Within DFT-r2SCAN, Be3Al4O9 (Cm) is found to have a ρ of 3.53 g/cm³, an E_compound − E_competing phases of 114 meV atom⁻¹ and an atomisation energy per atom of 6.29 eV per atom.
TaNi₃Ga₂ (P3̄m1) was studied in DFT-r2SCAN, where its ρ equals 10.79 g/cm³, its E_compound − E_competing phases equals 65 meV atom⁻¹, its atomisation energy per atom equals 4.92 eV per atom and its total density of states (TDOS) at EF equals 0.46 per eV per atom.